DFT results

Task: estimate the r²SCAN result for BiCCaFO₄ in Pcca.
Answer: average Bader charge of Ca 1.68 e, average Bader charge of Bi 2.01 e, average Bader charge of C 2.37 e, average Bader charge of O -1.30 e and average Bader charge of F -0.84 e

Task: estimate the r²SCAN result for B₂Co₅Ti₂Zn in P4/mbm.
Answer: average Bader charge of Ti 1.52 e, average Bader charge of Co -0.40 e, average Bader charge of Zn 0.03 e and average Bader charge of B -0.54 e

Task: estimate the r²SCAN result for C₅Y₈ in C2/m.
Answer: average Bader charge of Y 1.47 e and average Bader charge of C -2.36 e

Task: estimate the r2SCAN+U result for AlCe₂O₆V in P2₁/c.
Answer: average Bader charge of Ce 2.13 e, average Bader charge of Al 2.59 e, average Bader charge of V 1.93 e and average Bader charge of O -1.46 e